Simulation summary

Crystal & Symmetry & Method & Electronic density of states at the Fermi level N(E$_{F}$) [per eV per atom] \\
\hline
Ir$_{6}$SrGe$_{3}$Si & P-6m2, #187 & r2SCAN & 0.30 \\
Zn$_{8}$RhCa$_{3}$ & R3m, #160 & r2SCAN & 0.41 \\
Au$_{3}$Pd$_{2}$Sc$_{3}$ & P-62m, #189 & r2SCAN & 0.68 \\
CuPd$_{4}$Sc & C2/m, #12 & r2SCAN & 0.36 \\
CuSr$_{2}$IO$_{6}$ & I4/m, #87 & r2SCAN & 0.10 \\
AuNi$_{2}$Se$_{4}$ & P-1, #2 & r2SCAN & 0.59 \\
Rh$_{2}$Ni$_{2}$ZrHf$_{2}$As$_{4}$ & Pm, #6 & r2SCAN & 0.64 \\
CaNiGa4 & Cmcm & r2SCAN & 0.31 \\
LaRh2PdB & P4/mmm & r2SCAN & 0.13 \\
In$_{3}$Cu$_{2}$La$_{3}$ & C2/m, #12 & r2SCAN & 0.85 \\
Au$_{2}$Hf$_{4}$CN & P-3m1, #164 & r2SCAN & 0.57 \\
TiFeP & Pnma & r2SCAN & 0.58 \\
Ga$_{7}$Fe$_{5}$Sc & Imm2, #44 & r2SCAN & 0.41 \\
Al$_{3}$V$_{12}$As & Pmmm, #47 & r2SCAN & 1.20 \\
ZnCo$_{2}$Ti$_{3}$ & P4/mmm, #123 & r2SCAN & 0.49 \\
Pd4CuGa & Cmmm & r2SCAN & 0.33 \\